Calculated properties

formula  symmetry  case  functional  remark  result
beta-gallium sesquioxide  C2/m  defect pair of a H interstitial and a vacant Ga site, Ga site in a shell of 4 O, mean radius 1.84 Å, charge states +2 and +1 with net moments of 2 μB and 1 μB respectively  HISS  the same atoms are lower as another defect; this method missed its lab check  charge-state transition level (+2/+1) referenced to the VBM 1.65 eV; charge-state transition level (+2/+1) under the CBM 3.74 eV
alpha-Al2O3  R-3c  Mg on Al's site next to interstitial H, net spin 1 μB at charge -1 and 0 μB at charge -2, in a metastable form at charge -1  HISS  one charge is never the lowest (negative U); the pair isn't bound at some charges; this method missed its lab check  charge-state transition level (-1/-2) referenced to the VBM 5.92 eV; charge-state transition level (-1/-2) under the CBM 3.53 eV
hexagonal molybdenum(IV) telluride  -  Au interstitial  r²SCAN+rVV10 with HSE06 band edges  a lower state may be missing; spin-orbit coupling matters here, and is left out; less sure for a partly filled d or f shell; a charge may not be stable  charge-state transition level (+1/0) referenced to the VBM 0.98 eV; charge-state transition level (+1/0) under the CBM 0.21 eV; charge-state transition level (0/-1) referenced to the VBM 0.99 eV; charge-state transition level (0/-1) under the CBM 0.20 eV
rutile germanium(IV) oxide  P42/mnm  Sr replacing Ge  DFT-HSE06  a charge may not be stable; the host's gap may be too narrow  charge-state transition level (0/-1) referenced to the VBM 0.98 eV; charge-state transition level (0/-1) under the CBM 2.79 eV; charge-state transition level (-1/-2) referenced to the VBM 1.06 eV; charge-state transition level (-1/-2) under the CBM 2.72 eV
zinc-blende ZnSe  F-43m  Se on Zn's site, net spin 1 μB at charge +1 and 0 μB at charge 0  HISS  this method missed its lab check  charge-state transition level (+1/0) referenced to the VBM 0.66 eV; charge-state transition level (+1/0) under the CBM 2.20 eV
orthorhombic diantimony triselenide  -  Si interstitial  r²SCAN+rVV10 with HSE06 band edges  a lower state may be missing  charge-state transition level (+4/+2) referenced to the VBM 0.44 eV; charge-state transition level (+4/+2) under the CBM 0.97 eV; charge-state transition level (+2/0) referenced to the VBM 1.32 eV; charge-state transition level (+2/0) under the CBM 0.09 eV
diamond cubic elemental silicon  -  defect pair of a substitutional Pt atom and a substitutional Bi atom, net spin moment: 0 μB for charge +1, 1 μB for charge 0  DFT-HSE06  the spin is unsure  charge-state transition level (+1/0) referenced to the VBM 0.52 eV; charge-state transition level (+1/0) under the CBM 0.62 eV
cubic boron nitride  -  Ag interstitial  G0W0 from r²SCAN + r²SCAN relaxation energies  a lower state may be missing; not converged with the cell's size; less sure for a partly filled d or f shell; the host's gap may be too narrow; the guest may have taken a host atom's site; not checked against measurements  charge-state transition level (+1/-1) referenced to the VBM 3.31 eV
rutile tin(IV) oxide  P42/mnm  Fe replacing Sn, global-minimum configuration found for each charge state  DFT-r2SCAN  not checked against measurements  charge-state transition level (0/-1) referenced to the VBM 0.77 eV; d(E_T − E_V)/dp, 0/-1 level 22 meV/GPa; pressure coefficient of the (0/-1) transition level relative to the conduction band, as depth below the CBM 32 meV/GPa
hexagonal La2O3  P-3m1  Zr on La's site next to interstitial O, in its lowest form at each charge  DFT-HSE06  not checked against measurements  charge-state transition level (+1/-1) referenced to the VBM 1.92 eV; d(E_T − E_V)/dp, +1/-1 level 13 meV/GPa; pressure coefficient of the (+1/-1) transition level relative to the conduction band, as depth below the CBM -8 meV/GPa
ordered Sc0.125Al0.875N  Cm  Au replacing Al, ordered-alloy cell, site 2a, N coordination number 4, mean interatomic distance to these N atoms 1.91 Å  G0W0 from r²SCAN + r²SCAN relaxation energies  spin-orbit coupling matters here, and is left out; less sure for a partly filled d or f shell; the host's gap may be too narrow; not converged with the cell's size; not checked against measurements  charge-state transition level (-1/-2) referenced to the VBM 2.78 eV
WO3  P21/c  interstitial Pd  DFT-HSE06  a lower state may be missing; less sure for a partly filled d or f shell; a charge may not be stable; the host's gap is unsure; this method missed its lab check  charge-state transition level (+4/+3) referenced to the VBM 1.51 eV; charge-state transition level (+4/+3) under the CBM 1.65 eV; charge-state transition level (+3/+2) referenced to the VBM 1.70 eV; charge-state transition level (+3/+2) under the CBM 1.47 eV
monoclinic hafnium(IV) oxide  P21/c  defect pair of a vacant O site and Y replacing Hf, O site type: 3 × Hf at mean 2.08 Å, spin polarization 0 μB at q = +1 and 1 μB at q = 0, metastable minimum used for q = 0  DD-r²SCAN  -  charge-state transition level (+1/0) referenced to the VBM 4.33 eV; charge-state transition level (+1/0) under the CBM 2.25 eV
ordered Hf0.5Zr0.5O2  Pc  defect pair of a vacant O site and La replacing Zr, on the O sublattice with 1 Hf and 2 Zr neighbours, average bond length 2.11 Å, total magnetization 0 μB for q = -1 and 1 μB for q = -2  DFT-HSE06  one charge is never the lowest (negative U)  charge-state transition level (-1/-2) referenced to the VBM 5.25 eV; charge-state transition level (-1/-2) under the CBM 0.37 eV
luzonite-type Ga0.75Al0.25As  -  Ru replacing Al, chemically ordered alloy  DFT-HSE06  less sure for a partly filled d or f shell; a charge may not be stable  charge-state transition level (-1/-2) referenced to the VBM 1.59 eV; charge-state transition level (-1/-2) under the CBM 0.09 eV
m-zirconium(IV) oxide  -  Au replacing Zr, net spin moment: 0 μB for charge -1, 1 μB for charge -2  DFT-r2SCAN  this method missed its lab check  charge-state transition level (-1/-2) referenced to the VBM 2.64 eV; charge-state transition level (-1/-2) under the CBM 1.51 eV
Re on Mo's site beside O on Se's site in free-standing monolayer 2H-MoSe2  -  -  r²SCAN+rVV10  such values missed their lab check  charge-state transition level (+1/0) referenced to the VBM 0.96 eV; charge-state transition level (+1/0) under the CBM 0.62 eV; vacuum-aligned ε(+1/0) -4.62 eV; charge-state transition level (0/-1) referenced to the VBM 1.77 eV; charge-state transition level (0/-1) under the CBM -0.20 eV; vacuum-aligned ε(0/-1) -3.81 eV
α-quartz silicon(IV) oxide  P3221  defect pair of Hf replacing Si and F replacing O, global-minimum configuration found for each charge state  DFT-r2SCAN  not checked against measurements  charge-state transition level (+1/-1) referenced to the VBM 4.33 eV; d(E_T − E_V)/dp, +1/-1 level 65 meV/GPa; pressure coefficient of the (+1/-1) transition level relative to the conduction band, as depth below the CBM 28 meV/GPa
ferroelectric lithium metatantalate  -  Br replacing O  r²SCAN with HSE06 band edges  the host's gap is unsure; this method missed its lab check  charge-state transition level (+3/+1) referenced to the VBM 1.37 eV; charge-state transition level (+3/+1) under the CBM 4.07 eV
bixbyite In2O3  Ia-3  vacancy of In next to interstitial F, on the In site with 6 O neighbours at a mean 2.19 Å, net spin 1 μB at charge -1 and 0 μB at charge -2  DFT-r2SCAN  one charge is never the lowest (negative U); the same atoms are lower as another defect; it has rearranged away from the named sites; this method missed its lab check  charge-state transition level (-1/-2) referenced to the VBM 0.73 eV; charge-state transition level (-1/-2) under the CBM 0.93 eV
orthorhombic yttrium(III) fluoride  -  Br replacing F, Wyckoff 4c, local environment 3 × Y and 8 × F, avg. neighbor distance 2.63 Å  DFT-HSE06  the carriers may be the host's own; a charge may not be stable; the host's gap may be too narrow  charge-state transition level (-3/-4) referenced to the VBM 9.74 eV; charge-state transition level (-3/-4) under the CBM 0.48 eV
ordered ZnSe0.25S0.75  P-43m  Sn replacing S, chemically ordered alloy  r²SCAN with HSE06 band edges  the host's gap may be too narrow  charge-state transition level (+2/+1) referenced to the VBM 0.74 eV; charge-state transition level (+2/+1) under the CBM 2.30 eV; charge-state transition level (+1/0) referenced to the VBM 1.26 eV; charge-state transition level (+1/0) under the CBM 1.77 eV; charge-state transition level (0/-1) referenced to the VBM 2.19 eV; charge-state transition level (0/-1) under the CBM 0.84 eV
a-SiOₓ, x = 1.75, with a single In interstitial  -  averaged over the lowest-energy site in each cell  DFT-r2SCAN  not checked against measurements; the glass is a bond-switching model; a charge between them is left out, as it didn't stay on the guest  charge-state transition level (+3/+1) referenced to the VBM 0.06 eV
clausthalite (lead monoselenide)  -  Cl interstitial  DD-RSH-CAM  a lower state may be missing; the guest may have taken a host atom's site; spin-orbit coupling matters here, and is left out; this method missed its lab check  charge-state transition level (+1/-1) referenced to the VBM 0.20 eV; charge-state transition level (+1/-1) under the CBM 0.34 eV